According to rev-vdW-DF2, a sheet of WSeTe [P63mc] (1 layer) (remark: doubtful) has an E_vac − E_CBM of 4.1 eV. According to r2SCAN meta-GGA, a (010)-oriented surface of AgInS2 (silver indium sulfide) [Pna21] (8.2 Å thick film) has an E_vac − E_CBM of 4.5 eV. At the DFT-LDA level, a sheet of InS [C2/m] (2 layers) shows an E_vac − E_CBM of 4.2 eV. At the PBE+D3 level, a (100)-oriented surface of CuGaS2 (copper gallium sulfide) [Pmn21] (7.5 Å thick film) shows an E_vac − E_CBM of 4.1 eV.